Calculated properties

zinc gallium selenide (ZnGa₄Se₅) in P3̄m1, #164 was studied in r²SCAN, where its electronic contribution to the dielectric constant from r2SCAN equals 7.00.
Be₂SiO₄ in I4̄2d, #122 was studied in r²SCAN, where its electronic contribution to the dielectric constant from r2SCAN equals 2.93.